DFT results

| Crystal | Space group | Case | Theory | Remark | Result |
|---|---|---|---|---|---|
| Ba₂PbB₆O₁₂ | R-3, No. 148 | neutral Pb interstitial (Pbᵢ), 42-atom cell | LDA | doubtful | theoretical widest gap near the Fermi level 1.157 eV |
| La₃CoAl₃Si₂ | P-62m, No. 189 | - | PET-OMat-S (machine-learned potential) | - | volume 21.4 Å³/atom |
| Hf₅Ru₄Ni(110) surface | P4/mmm, No. 123 | 9.0 Å film | HISS | - | work function 4.35 eV |
| Ti4CO5 | C2/m | - | LDA+U | - | density of states within about 0.2 eV of the Fermi level 0.364 states/eV per atom |
| Li2BaAs2 | I4/mmm | - | HSEsol | - | theoretical widest gap near the Fermi level 0.506 eV; theoretical gap between filled and empty levels 0.506 eV |
| Hf₅C₄N(110) surface | I4/m, No. 87 | 10.3 Å film | HSE03 | - | theoretical band gap 0.00 eV |
| MgAu₈Ga₂(110) surface | C2/m, No. 12 | 7.7 Å film | optB88-vdW | - | work function 5.23 eV |
| PtCu₂Al(010) surface | C2/m, No. 12 | 5.5 Å film | r2SCAN | - | surface energy 1.86 J/m2 |
| MnPtPd₂ | P4/mmm, No. 123 | Cr substitutional on Mn (Cr(Mn)), 1 in 8 | PET-OMat-S (machine-learned potential) | - | substitution energy 0.59 eV |
| TiSnPt₂Se₈ | P-1, No. 2 | Sb substitutional on Pt (Sb(Pt)), 1 in 4 | rVV10 | - | density of states within about 0.4 eV of the Fermi level 0.297 states/eV per atom |
| Hf₂Mn₃Ge(10-10) surface | P6₃/mmc, No. 194 | 12.8 Å film | HISS | - | density of states within about 0.2 eV of the Fermi level 0.362 states/eV per atom; spin polarisation near the Fermi level -35.78 %; largest spin moment on one atom 4.251 μB |
| Hf₃ZrSe₁₂ | Cm, No. 8 | - | rVV10 | - | energy of mixing from HfSe3 and ZrSe3 in the P21/m structure -0.006 meV/atom |